Calculated properties

HSE06-D3//r2SCAN+rVV10 run on MoOCl₄ on an a-SiO₂ slab with a surface density of 4.1 F per nm², coverage 0.69 per nm², reacted: split into MoOCl3 (on O) and Cl (on Si), 1 Mo-Cl bond opened (remark: not checked against measurements; one small patch, and a learned potential made the glass; the surface is metastable, as it has a lower form; other products may be lower) finished: reactive adsorption energy E_ads vs. gas-phase adsorbate (more negative = stronger binding) = -1.11 eV